compound; space group; case; theory; formation energy per atom [eV per atom]; expt.
indium tin oxide In2SnO4; Pbca; -; r2SCAN+rVV10; -1.73; -
scandium niobium fluoride ScNbF7; I4/mmm; -; r2SCAN+rVV10; -3.75; -
V15WFe32Al16 intermetallic; Im-3m; -; DFT (r2SCAN); -0.25; -
Mo6S6Se2Ti; R-3; -; DFT (r2SCAN); -0.77; -
La2RuZn4 intermetallic; P4/nmm; -; DFT (r2SCAN); -0.39; -
Tc4Os3Al intermetallic; P-1; -; DFT (r2SCAN); -0.17; -
tetragonal diplatinum silicide; -; -; DFT (r2SCAN); -0.77; formation enthalpy -213.4 kJ/mol
Sr4Ni2O7; C2/m; -; r2SCAN+U; -2.32; -
MgRu5 intermetallic; Pbcm; NSP calculation; DFT (r2SCAN); 0.03; -
barium iridium oxide BaIr2O6; P-31m; -; DFT (r2SCAN); -1.41; -
gadolinium iridium oxide Gd2IrO5; C2/m; -; DFT (r2SCAN); -2.67; -
MnFe3Al8 intermetallic; P42/mnm; -; DFT (PBEsol); -0.32; -
chromium titanium oxide Cr2TiO6; P21; -; r2SCAN+U; -2.44; -
hafnium indium bismuth selenide HfInBiSe; Cm; NSP calculation; r2SCAN+rVV10; -0.68; -
Mg2Al4ZrSiN8; P1; -; DFT (r2SCAN); -1.48; -
Mn5Cu3 intermetallic; P4/mmm; -; DFT (r2SCAN); -0.02; -
Li2Si2O5·10H2O; C2; -; r2SCAN+rVV10; -1.46; -
Cu2F2O; C2/c; -; r2SCAN+rVV10; -1.44; -
TiIr2O6; Pnnm; -; DFT (r2SCAN); -1.70; -
Ti2VRu6Ge3; I4/mmm; -; DFT (PBEsol); -0.60; -
Mn2S5SiZn; P21/c; -; r2SCAN+rVV10; -0.90; -
calcium iron nickel phosphide CaFeNiP2; I-4m2; -; DFT (r2SCAN); -0.84; -
CaGeTe2; Pm; -; r2SCAN+rVV10; -0.95; -
nickel palladium telluride Ni2Pd6Te; Immm; -; DFT (r2SCAN); -0.05; -